Simulation summary

formula  system  theory  remark  E$_{act}$ vs. separately adsorbed reactants [eV]
H transfer from H$_2$O$_2$* to hfac* to form Hhfac* and OOH* on the Cu(111) surface  Hhfac: hexafluoroacetylacetone (enol), hfac: hexafluoroacetylacetonate  RPBE//rev-vdW-DF2  a lower minimum lies just before the saddle  0.02